| crystal | symmetry | functional | energy offset between the first and second valence bands [eV] |
|---|---|---|---|
| Ra3MgNb2O9 | P-3m1 | r2SCAN meta-GGA | 0.00 |
| Ag3NbTe2Se2 | Cmm2 | r²SCAN+rVV10 | 0.03 |
| C14H8N2O8 | P-1 | r²SCAN+rVV10 | 0.02 |
| Ac2SF4 | R-3m | r2SCAN meta-GGA | 0.00 |
| MgSn5Te6 | C2/m | r²SCAN+rVV10 | 0.10 |
| SrCa2Si3O9 | P-1 | r2SCAN meta-GGA | 0.28 |
| Li4NdTm3Se8 | R-3m | r2SCAN meta-GGA | 0.01 |
| ordered CuBr0.5Cl0.5 | I-42d | r2SCAN meta-GGA | 0.00 |
| AgHg2I | R3m | r²SCAN+rVV10 | 1.82 |
| SmTbNBr3 | C2/m | r²SCAN+rVV10 | 0.35 |
| AcMgTcO6 | P312 | r2SCAN meta-GGA | 0.13 |
| SrCaMgSbAs | Cmc21 | r²SCAN+rVV10 | 0.01 |
| CsTlBr3 | R-3 | r²SCAN+rVV10 | 1.01 |
| RbAgZrSeS2 | P21/m | r²SCAN+rVV10 | 0.58 |
| C4H9N9O5 | P-1 | r²SCAN+rVV10 | 0.03 |
| Ca3MgSe4 | P4/mmm | r²SCAN+rVV10 | 0.00 |
| ordered HfI1.5Br1.5 | P-62m | r²SCAN+rVV10 | 2.97 |
| Nb2Rh2GaSb | I-42d | r2SCAN meta-GGA | 0.00 |
| SrGeOS2 | P212121 | r2SCAN meta-GGA | 0.00 |
| K3TcO4 | Pmn21 | r2SCAN meta-GGA | 0.04 |
| Li4SnO4 | Cmcm | r2SCAN meta-GGA | 0.00 |
| Cs3CdH5 | I4/mcm | r2SCAN meta-GGA | 0.98 |
| Sm2SeCl4 | C2/c | r²SCAN+rVV10 | 0.00 |
| Sr2Ca3As4 | P21/c | r²SCAN+rVV10 | 0.00 |
| Sr2CeO4 | Pbam | r2SCAN meta-GGA | 0.01 |
| Bi5O7Br | Cmce | r²SCAN+rVV10 | 0.00 |
| C6H16N6O10Zn | C2/c | r²SCAN+rVV10 | 0.00 |
| Sr3SeS2 | P-3m1 | r²SCAN+rVV10 | 0.00 |
| BaY2Si2S8 | Cc | r2SCAN meta-GGA | 0.00 |
| SrMgCu2H6 | C2/c | r2SCAN meta-GGA | 0.52 |
| CdSb2 | P43212 | r²SCAN+rVV10 | 0.00 |
| SrAsF5 | Pbcm | r2SCAN meta-GGA | 0.00 |